Calculated properties

formula  symmetry  theory  density of states at the Fermi level [per eV per atom]
NaCuZrTeSe₂  No. 63  DFT-r2SCAN  0.049
La₃Y₂NpN₆  No. 12  DFT-r2SCAN  0.19